Calculations on the dissociation step AlH2(N(CH3)3)(ad) → AlH2(ad) + N(CH3)3(ad) on the Pt(111) slab with harmonic transition-state theory on RPBE//rev-vdW-DF2 (remark: a bond is so stretched that an adsorbate may be little more than its pieces; the path may rise further; only an estimate, as no saddle converged; further bonds break past the saddle) yield a log10 of the backward rate constant in site⁻¹ s⁻¹ at 300 °C and unit coverages of -9.9.
Calculations on SiH3SiHSiH3_ad → SiH3SiH_ad + SiH3_ad on NiSi(010) (Ni/Si-term., b < a < c) with harmonic transition-state theory on r2SCAN+rVV10//rev-vdW-DF2 (remark: the same calculation in rev-vdW-DF2 missed its lab check on barriers; a pose with a barely broken bond is lower; the surface itself rearranges) yield a log10 of the backward rate constant in site⁻¹ s⁻¹ at 300 °C and unit coverages of 5.3.
Calculations on the reaction step from Al(CH3)3* and CoCl2* to Al(CH3)3Cl* and CoCl* on the Co(0001) facet with harmonic transition-state theory on RPBE//rev-vdW-DF2 (remark: a bond is so stretched that an adsorbate may be little more than its pieces; only an estimate, as no saddle converged; a reactant or product has no intact minimum) yield a log10 of the backward rate constant in site⁻¹ s⁻¹ at 300 °C and unit coverages of -8.3.
With harmonic transition-state theory on RPBE//rev-vdW-DF2, we obtain for the reaction Ni(CH2CHCH2)(Cp)* → Ni(cyclo[CCHCHCHCH])(CH2CHCH2)* + H* on Ni(111) (remark: an adsorbate's ring lies on the surface, and has nearly left its metal) a log10 of the backward rate constant in site⁻¹ s⁻¹ at 300 °C and unit coverages of 0.0.
With harmonic transition-state theory on rev-vdW-DF2, we obtain for SiH3Cl* → SiH3* + Cl*, Co/Si-terminated CoSi(100), 1.3 iPr-amd nm⁻² precoverage (1.56 nm² cell, iPr-amd: N,N'-diisopropylacetamidinate) (remark: this method missed its lab check on clean surfaces' barriers; the barrier may be too high, as the path starts above the reactants' lowest state) a log10 of the backward rate constant in site⁻¹ s⁻¹ at 300 °C and unit coverages of 5.3 and a common logarithm of the reaction probability per surface collision from the gas phase at 300 °C, layer blocking not included of 0.0.
Calculations on the reaction Al(hfac)* → Al* + hfac* on Al/Cu-terminated θ-CuAl2(101) (hfac: hexafluoroacetylacetonate) with harmonic transition-state theory on r2SCAN+rVV10//rev-vdW-DF2 (remark: the same calculation in rev-vdW-DF2 missed its lab check on barriers; the surface itself rearranges; a much lower path may exist) yield a log10 of the backward rate constant in site⁻¹ s⁻¹ at 300 °C and unit coverages of 5.6.
With harmonic transition-state theory on r2SCAN+rVV10//rev-vdW-DF2, we obtain for the reaction ZrF4(a) + H(a) → ZrF3(a) + HF(a) on Al-terminated (110) D0₂₃-ZrAl3 (remark: the same calculation in rev-vdW-DF2 missed its lab check on barriers) a log10 of the backward rate constant in site⁻¹ s⁻¹ at 300 °C and unit coverages of 8.3.
With harmonic transition-state theory on r2SCAN+rVV10//rev-vdW-DF2, we obtain for the decomposition of chemisorbed or physisorbed SiH3N(CH3)2 to surface-bound SiH2N(CH3)2 and H on Co/Si-terminated CoSi2(110) (remark: the same calculation in rev-vdW-DF2 missed its lab check on barriers; it probably has a faster way to split; DFT didn't follow the whole path) a log10 of the backward rate constant in site⁻¹ s⁻¹ at 300 °C and unit coverages of 2.6 and a base-10 logarithm of the reactive sticking coefficient at 300 °C of 0.0.
Calculations on the dissociation of adsorbed SiCl2 into adsorbed SiCl and Cl on the C-covered, Si-terminated Mo3Si(110) surface (8.9 C nm⁻²) (surface cell area 1.35 nm²) with harmonic transition-state theory on r2SCAN+rVV10//rev-vdW-DF2 (remark: the same calculation in rev-vdW-DF2 missed its lab check on clean surfaces' barriers; the surface itself rearranges; the layer rearranges into a higher form than its reference, and a lower one may exist; the saddle has no imaginary mode on a rigid slab; may include a further rebuilding of the surface) yield a log10 of the backward rate constant in site⁻¹ s⁻¹ at 300 °C and unit coverages of 5.7.
Calculations on the surface step Rh(hfac)* + H* → Rh* + Hhfac* on Rh(100) (Hhfac: hexafluoroacetylacetone (enol), hfac: hexafluoroacetylacetonate) with harmonic transition-state theory on optB88-vdW//rev-vdW-DF2 (remark: the same calculation in rev-vdW-DF2 missed its lab check on barriers) yield a log10 of the backward rate constant in site⁻¹ s⁻¹ at 300 °C and unit coverages of 4.4.
With harmonic transition-state theory on r2SCAN+rVV10//rev-vdW-DF2, we obtain for the reaction SiH2I2* → SiH2I* + I* on Si-terminated IrSi(011) (axes b < a < c) precovered with 2.5 CH2CHCH2 per nm² (surface cell area 1.57 nm²) (remark: the same calculation in rev-vdW-DF2 missed its lab check on clean surfaces' barriers; the saddle is mainly another motion than the bond's breaking) a log10 of the backward rate constant in site⁻¹ s⁻¹ at 300 °C and unit coverages of -14.7.
Calculations on AlH(CH3)2(ads) → AlH(CH3)(ads) + CH3(ads) on Al3Ta(110) (Al termination, Al precoverage 17.2 nm⁻²) (surface cell area 1.4 nm²) with harmonic transition-state theory on RPBE//rev-vdW-DF2 (remark: the surface itself rearranges; the barrier may be too high, as the path starts above the reactants' lowest state) yield a log10 of the backward rate constant in site⁻¹ s⁻¹ at 300 °C and unit coverages of 9.8.
With harmonic transition-state theory on RPBE//rev-vdW-DF2, we obtain for N2O* dissociation to N2* and O* on the Ir(111) surface at a Cp precoverage of 1.9 nm⁻² (surface cell area 1.61 nm²) (remark: the layer has a lower arrangement that the search missed; counts from the reactant's rearranged layer; the top may be too high, as its layer is in a higher form than the reactant's) a log10 of the backward rate constant in site⁻¹ s⁻¹ at 300 °C and unit coverages of -3.7 and a common logarithm of the reaction probability per surface collision from the gas phase at 300 °C, layer blocking not included of -4.4.
Calculations on SiH3Cl(ads) → SiH3(ads) + Cl(ads) on WSi2(112) (tetragonal, Si termination, F precoverage 16.9 nm⁻²) (surface cell area 1.24 nm²) with harmonic transition-state theory on r2SCAN+rVV10//rev-vdW-DF2 (remark: the same calculation in rev-vdW-DF2 missed its lab check on clean surfaces' barriers; the surface itself rearranges; the layer rearranges into a higher form than its reference, and a lower one may exist; the layer has a lower arrangement that the search missed; may include a further rebuilding of the surface) yield a log10 of the backward rate constant in site⁻¹ s⁻¹ at 300 °C and unit coverages of -16.8.
With harmonic transition-state theory on r2SCAN+rVV10//rev-vdW-DF2, we obtain for the reaction Si3H8* + Cl* → SiH3SiH2SiH2* + HCl* on Si-terminated NbSi2(10-12) precovered with 9.1 Cl per nm² (surface cell area 1.53 nm²) (remark: the same calculation in rev-vdW-DF2 missed its lab check on clean surfaces' barriers; the surface itself rearranges; the layer rearranges into a lower form than its reference; the layer rearranges into a higher form than its reference, and a lower one may exist; the layer has a lower arrangement that the search missed; the barrier may be too high, as the path starts above the reactants' lowest state; the search may have missed a lower arrangement of the layer; may include a further rebuilding of the surface) a log10 of the backward rate constant in site⁻¹ s⁻¹ at 300 °C and unit coverages of -7.5.
With harmonic transition-state theory on RPBE//rev-vdW-DF2, we obtain for the decomposition of AlH(CH3)2* to AlH(CH3)* + CH3* on Cp-covered Al/Ni-terminated NiAl(110) at 3.7 Cp/nm² (surface cell area 1.64 nm²) (remark: the barrier may be far too high, as the path may not begin at the reactant's lowest pose) a log10 of the backward rate constant in site⁻¹ s⁻¹ at 300 °C and unit coverages of 6.9.